{"compound": "a free-standing (100) film of 6 cation layers cut from polar orthorhombic (Pca21) Hf0.5Zr0.5O2", "system": "polar axis c, Hf and Zr in alternate planes, 1×2 cell, bare, doped with 2 Ga for Hf and 1 O vacancy per 51 Å² cell, dopants in the middle layers", "method": "PBEsol on r²SCAN+rVV10 geometries", "remark": "not checked against measurements; the doped film is only metastable", "energy of solution per Ga ion, β-Ga₂O₃ taken up, monoclinic HfO₂ given off [eV per Ga]": 0.962}